Computed values

crystal  space group  system  method  result
c-Si  -  B_Si-Mnᵢ associate, charge +1, spin 5/2, about C3v symmetry, nucleus: Si with 1 B at 2.09 Å and 3 Si at 2.39 Å, 4.3 Å from the atom with the most spin  HSE06  spin density integrated over the atom's Voronoi cell 0.013 electrons; Ns↑ − Ns↓ in the atom's PAW sphere 0.003 electrons; site-projected net spin of p character (PAW sphere) 0.001 electrons; atomic d spin population ρd (PAW sphere) 0.003 electrons
beta-Si₃N₄  P6₃/m  Mg_Si-O_N associate, charge +1, spin 1, on the N site with 3 Si at a mean 1.74 Å, about C1 symmetry, nucleus: Si with 4 N at 1.72 to 1.74 Å, 4.11 Å from the atom with the most spin, mean of 2 alike  PBEsol on HSE06 geometries  spin density integrated over the atom's Voronoi cell 0.003 electrons
monoclinic HfO₂  -  Moᵢ, charge +3, spin 1/2, about C1 symmetry, nucleus: Hf with 7 O at 2.04 to 2.25 Å, 3.87 Å from the atom with the most spin  PBEsol on HSE06 geometries  spin density integrated over the atom's Voronoi cell 0.004 electrons
4H-SiC  -  Nᵢ-Oᵢ associate, 4H polytype, charge +2, spin 1/2, about Cs symmetry, nucleus: Si with 1 N at 1.68 Å, 1 O at 1.74 Å and 2 C at 1.77 Å, 1.68 Å from the atom with the most spin  HSE06  spin density integrated over the atom's Voronoi cell 0.001 electrons; Ns↑ − Ns↓ in the atom's PAW sphere -0.002 electrons; site-projected net spin of p character (PAW sphere) -0.006 electrons; atomic d spin population ρd (PAW sphere) 0.007 electrons
α-quartz SiO₂  P3₂21  Be_Si, charge -1, spin 1/2, about C1 symmetry, nucleus: Si with 4 O at 1.61 to 1.63 Å, 3.51 Å from the atom with the most spin  HSE06  spin density integrated over the atom's Voronoi cell 0.004 electrons; Ns↑ − Ns↓ in the atom's PAW sphere -0.002 electrons; site-projected net spin of p character (PAW sphere) -0.002 electrons; atomic d spin population ρd (PAW sphere) 0.005 electrons